Calculations on the (010) surface of monoclinic Ba3MoO6 (barium molybdenum oxide) in C2/m, monoclinic (12.1-Å-thick slab) with GGA-PBEsol (remark: doubtful: the cells may differ in a second way, such as a distortion that only some of them made, so their differences needn't come from the stated change) yield an ionisation energy of 4.67 eV. Calculations on neutral Te_i in rhombohedral NaZr2AsTe2 in R-3m, rhombohedral (24 atoms per supercell) with rev-vdW-DF2 yield a density of states N(E) averaged over approximately EF ± 0.4 eV of 0.304 states/eV per atom. With PBE0, we obtain for a neutral S vacancy (site 4 of 7) in Cd5Zn2S7 in Cm (28-atom cell) a calculated largest gap near EF of 2.873 eV and a calculated energy separation between the highest filled and lowest empty states of 2.873 eV. With r²SCAN, we obtain for the (10-10) surface of hexagonal Cu2Si (copper silicide) in P-62m, hexagonal (15.9-Å-thick slab) a surface energy per unit area of 1.21 J/m^2. Calculations on cubic intermetallic MgFeRhPt in F-43m, cubic with rMS-RPBEl yield a density of states N(E) averaged over approximately EF ± 0.4 eV of 0.680 states/eV per atom, a spin polarization ratio near the Fermi energy of -67.68 % and a highest spin moment of any atom of 3.377 μ_B. With HISS, we obtain for the (110) surface of tetragonal intermetallic PdZn8 in I4/mmm, tetragonal (11.5-Å-thick slab) a density of states N(E) averaged over approximately EF ± 0.2 eV of 0.213 states/eV per atom. With HSE, we obtain for the (100) surface of monoclinic BaMnAs2O8 in C2/m, monoclinic (12.1-Å-thick slab) (remark: not the ground state) a highest spin moment of any atom of 2.933 μ_B. Calculations on the (100) surface of orthorhombic Rb2AgVSe4 (rubidium silver vanadium selenide) in Fddd, orthorhombic (4.4-Å-thick slab) with r²SCAN+rVV10 yield a net magnetization of 0.25 μB per atom. Calculations on Ta3NbSn8 in P422 with r²SCAN+rVV10 yield a density of states N(E) averaged over approximately EF ± 0.4 eV of 0.517 states/eV per atom and an excess enthalpy over a mechanical mixture of I4/mcm TaSn2 and I4/mcm NbSn2 of -0.919 meV atom⁻¹. With r²SCAN, we obtain for the (100) surface of tetragonal SrAl2Te4 (strontium aluminum telluride) in P4/nbm, tetragonal (12.3-Å-thick slab) a surface energy per unit area of 0.21 J/m^2. Calculations on neutral Vac_Pt in orthorhombic intermetallic Co2Pt in Pnma, orthorhombic (24-atom supercell, Co-rich conditions) with r²SCAN yield an E_form of 1.68 eV. Calculations on In_Sc in cubic BaScO3 (barium scandium oxide) in Pm-3m, cubic (substituted fraction x = 1/8) with TM (remark: doubtful: it includes the strain energy of another functional's geometry) yield a ΔE_sub of 4.93 eV. Calculations on TiAl2 in P63/mmc with r²SCAN+rVV10 yield a calculated energy band gap of 0.00 eV. With HSE, we obtain for the (100) surface of orthorhombic ScAgSe2 (scandium silver selenide) in P212121, orthorhombic (9.9-Å-thick slab) an ionisation energy of 5.81 eV. With HISS, we obtain for tetragonal intermetallic Np2Pd2In in P4/mbm, tetragonal (remark: not the ground state) a density of states N(E) averaged over approximately EF ± 0.4 eV of 0.459 states/eV per atom, a spin polarization ratio near the Fermi energy of 7.31 % and a highest spin moment of any atom of 3.709 μ_B. With r²SCAN, we obtain for the (11-20) surface of hexagonal ordered Na0.5Li0.5O in P63/mmc, hexagonal (4.9-Å-thick slab) a surface energy per unit area of 0.87 J/m^2.